We ran LDA on r2SCAN+rVV10 geometries on a shorted capacitor of tetragonal (P4mm) BaTiO3 (001) between Pt(001) electrodes (17 cation planes thick, ending in TiO2, fcc Pt strained to fit the film, abrupt single-domain model, with Sn in place of all the outermost cations at its top interface, polarized toward the top interface) (remark: not checked against measurements) and found that its electric field across the film thickness (negative when opposing the polarisation) is 2.9 MV/cm. When a shorted metal-ferroelectric-metal structure of Pca2_1 Hf0.5Zr0.5O2(001) with W(110) as top and bottom electrodes (8-cation-layer film, cation-ordered, strained bcc W electrodes matching the film, abrupt single domain, cubic fluorite taken as zero polarization, Nb in place of W in the top electrode's first plane, the top interface at the head of P) is calculated with LDA on r2SCAN+rVV10 geometries (remark: not checked against measurements), the electric field across the film thickness (negative when opposing the polarisation) is -1.1 MV/cm. When a shorted MIM capacitor with a wurtzite Al0.67Sc0.33N(0001) dielectric and Mo(110) electrodes (8 cation planes thick, ordered alloy with zigzag chains of the rarer cation, bcc Mo strained to fit the film, single domain, with Si in place of all the outermost cations at its top interface, polarized away from the top interface) is calculated with TASK on r2SCAN+rVV10 geometries (remark: not checked against measurements; an interface reacted), the electric field across the film thickness (negative when opposing the polarisation) is 2.8 MV/cm. We ran RPBE on r2SCAN+rVV10 geometries on a shorted capacitor of polar (Pca21) Hf0.5Zr0.5O2 (001) between RuAl(110) electrodes (8 cation planes thick, ordered alloy, CsCl-type RuAl strained to fit the film, abrupt single-domain model, polarization counted from cubic fluorite, with 1/2 O removed for each outermost cation at its top interface, polarized toward the top interface) (remark: not checked against measurements) and found that its electric field across the film thickness (negative when opposing the polarisation) is -0.1 MV/cm.